DFT results

When Li on Zn's site in Mg3ZnTe4 (P-43m) is calculated with r2SCAN+rVV10 with HSE06 band edges (remark: further charges may be stable), the photoluminescence linewidth at 300 K for recombination of a conduction-band electron with the defect in charge state 0 is 0.41 eV.

We ran r2SCAN+rVV10 with HSE06 band edges on Te vacancy in Ga2TeS2 (Cc) (remark: further charges may be stable) and found that its PL FWHM (300 K, hole capture, initial charge -2) is 0.32 eV.

When Ce on In's site in InAlP2 (P-4m2) is calculated with r2SCAN with HSE06 band edges, the photoluminescence linewidth at 300 K for recombination of a conduction-band electron with the defect in charge state +1 is 0.22 eV.

We ran r2SCAN with HSE06 band edges on a Va_Se center in Na2 Pt1 Se2 (Cmc21, orthorhombic) (site 4a at 0 0.05 0.26) (remark: further charges may be stable) and found that its PL FWHM (300 K, hole capture, initial charge -1) is 0.33 eV.

We ran r2SCAN with HSE06 band edges on a Pd_Ca center in Ca1 O7 P2 Pd1 (Imma, orthorhombic) (remark: further charges may be stable) and found that its PL FWHM (300 K, hole capture, initial charge -1) is 0.39 eV.

We ran r2SCAN with HSE06 band edges on a La_Ca center in Ca4 N4 Ti1 (P-1, triclinic) (site 2i at 0.26 0.77 0.52) and found that its PL FWHM (300 K, hole capture, initial charge 0) is 0.44 eV.

When an Al_Ti center in O8 Sn3 Ti1 (Immm, orthorhombic) is calculated with r2SCAN with HSE06 band edges (remark: further charges may be stable), the photoluminescence linewidth at 300 K for recombination of a conduction-band electron with the defect in charge state 0 is 0.63 eV.

When a Se_Ge center in Ge1 S1 Se1 (P21/c, monoclinic) is calculated with r2SCAN+rVV10 with HSE06 band edges (remark: further charges may be stable), the photoluminescence linewidth at 300 K for recombination of a conduction-band electron with the defect in charge state +2 is 0.38 eV.

We ran DD-RSH-CAM on interstitial Se in chalcopyrite CuGaSe2 (I-42d) and found that its photoluminescence linewidth at 300 K for recombination of a conduction-band electron with the defect in charge state +1 is 0.29 eV.

When an Al_i center in Al2 O5 Sr2 (Ima2, orthorhombic) is calculated with r2SCAN with HSE06 band edges (remark: further charges may be stable), the PL FWHM (300 K, hole capture, initial charge +1) is 0.91 eV.

We ran HSE06 on a N_Se center in cristobalite-like GeSe2 (I-42d, tetragonal) (remark: further charges may be stable) and found that its photoluminescence linewidth at 300 K for recombination of a conduction-band electron with the defect in charge state 0 is 0.42 eV.

When a N_O center in Ba2 Ge1 O4 (P21/c, monoclinic) (site 4e at 0.23 0.18 0.93) is calculated with r2SCAN with HSE06 band edges, the photoluminescence linewidth at 300 K for recombination of a conduction-band electron with the defect in charge state 0 is 0.64 eV.